BaRh6Sb4 [P-6m2] was studied in r²SCAN, where its bulk modulus equals 149 GPa.
Within r²SCAN, monoclinic KEuP4O12 [P21/c, monoclinic] is found to have a bulk modulus of 57 GPa.
monoclinic Zr4AuZn5 [C2/m, monoclinic] was studied in r²SCAN, where its bulk modulus equals 117 GPa.
trigonal BaMnV2O8 [P-3, trigonal] was studied in r2SCAN+U, where its bulk modulus equals 40 GPa.
Within r²SCAN, AgPd(SO4)2 [P-1] is found to have a bulk modulus of 48 GPa.
Ti4GaAsN2 [P-6m2] was studied in r²SCAN, where its bulk modulus equals 173 GPa.
Within r2SCAN+rVV10, tetragonal Fr2PbBr2Cl2 [I4/mmm, tetragonal] is found to have a bulk modulus of 19 GPa.
Within r²SCAN, tetragonal ordered LaMg0.5Zn1.5In2 [P-4m2, tetragonal] is found to have a bulk modulus of 63 GPa.
Within r2SCAN+rVV10, monoclinic PdSbSe4 [C2/m, monoclinic] is found to have a bulk modulus of 40 GPa.
Within r²SCAN, tetragonal SrPd4In6 [I-42m, tetragonal] is found to have a bulk modulus of 83 GPa.
Within r²SCAN, hexagonal Ca3PtGa3Si2 [P-62m, hexagonal] is found to have a bulk modulus of 75 GPa.
Within r²SCAN, LaRu3Ga2 [P6/mmm] is found to have a bulk modulus of 153 GPa.
Within r²SCAN, triclinic Ba2Cu3F12 [P-1, triclinic] is found to have a bulk modulus of 63 GPa.
monoclinic CuMg2V2O8 [P21/c, monoclinic] was studied in r²SCAN, where its bulk modulus equals 117 GPa.
Within r²SCAN, Pd6GaGe [I-42m] is found to have a bulk modulus of 168 GPa.
tetragonal Ti2NbAlC [P4/mmm, tetragonal] was studied in r²SCAN, where its bulk modulus equals 175 GPa.